{"formula": "single F atom inserted into amorphous Ta₂N", "case": "in one cell, at the highest saddle of the easiest endless path, with nearby atoms Ta 2.03, Ta 2.08, Ta 2.27, N 2.31 Å away", "xc": "r2SCAN meta-GGA", "remark": "a learned potential made the glass", "imaginary vibrational frequency of F in the fixed host (lowest of three modes) [cm⁻¹]": 145, "partial-Hessian vibrational frequency (only the F atom displaced, middle of three modes) [cm^-1]": 308, "fluorine vibrational wavenumber in the fixed host (highest of three modes) [cm^-1]": 620}